{"formula": "Cs2PdI2F4", "sg": "C2/m", "case": "-1% uniaxial strain along [010]", "xc": "PBEsol", "harmonic average of the effective mass of holes over crystal directions [m_e]": 0.260}
{"formula": "HfSnSi2O8", "sg": "Pm", "case": "+2% biaxial strain in the (001) plane", "xc": "PBEsol", "harmonic average of the effective mass of holes over crystal directions [m_e]": 1.682, "E_strain [meV per atom]": 7.896, "mean in-plane stress (negative in compression) [GPa]": 6.537}
{"formula": "CuAsPCl", "sg": "P3m1", "xc": "PBE+D3(BJ)", "remark": "doubtful: the gap is so narrow that the bands may be inverted", "harmonic average of the effective mass of holes over crystal directions [m_e]": 0.605}
{"formula": "YSc2Al2N5", "sg": "Immm", "xc": "rev-vdW-DF2", "harmonic average of the effective mass of holes over crystal directions [m_e]": 0.400}
{"formula": "ordered Ga0.25Al0.75N", "sg": "P-43m", "case": "+1.6% biaxial strain in the (001) plane", "xc": "PBE+D3", "harmonic average of the effective mass of holes over crystal directions [m_e]": 0.618}
{"formula": "HfZrGe2O8", "sg": "Amm2", "xc": "r²SCAN", "remark": "doubtful", "harmonic average of the effective mass of holes over crystal directions [m_e]": 1.551}
{"formula": "InGaAlP3", "sg": "P3m1", "xc": "PBEsol", "harmonic average of the effective mass of holes over crystal directions [m_e]": 0.248, "VRH shear modulus G [GPa]": 41.60, "isotropic Young's modulus in the Voigt–Reuss–Hill (VRH) scheme [GPa]": 106.0, "stiffness matrix element C11 [GPa]": 140.9, "stiffness matrix element C12 [GPa]": 49.85}
{"formula": "cubic SrZrO3", "sg": "Pm-3m", "case": "+2% biaxial strain in the (111) plane", "xc": "PBE", "harmonic average of the effective mass of holes over crystal directions [m_e]": 1.354, "E_strain [meV per atom]": 9.439, "mean in-plane stress (negative in compression) [GPa]": 5.289}
{"formula": "rhombohedral double perovskite Ba2BiTaO6", "xc": "r²SCAN", "remark": "doubtful", "harmonic average of the effective mass of holes over crystal directions [m_e]": 0.411}
{"formula": "NiBi2SnO6", "sg": "R3", "xc": "PBE+U", "harmonic average of the effective mass of holes over crystal directions [m_e]": 2.224, "maximum local spin moment [μ_B]": 1.774}
{"formula": "MgCd4Se2Te3", "sg": "I-4m2", "case": "-1.5% uniaxial strain along [110]", "xc": "LDA", "harmonic average of the effective mass of holes over crystal directions [m_e]": 0.177, "E_strain [meV per atom]": 0.590, "uniaxial tensile stress (negative in compression) [GPa]": -0.400}
{"formula": "ordered ZnS0.75Te0.25", "sg": "Cm", "xc": "LDA", "remark": "doubtful", "harmonic average of the effective mass of holes over crystal directions [m_e]": 0.325}